Computed values

BaEuTi2O6 (I-42m) | HSE06 hybrid DFT | max. atomic spin moment ms 6.736 μ_B
GeSi2N4 (P21/m), neutral hydrogen interstitial defect, 28-atom cell | LAK | max. atomic spin moment ms 0.176 μ_B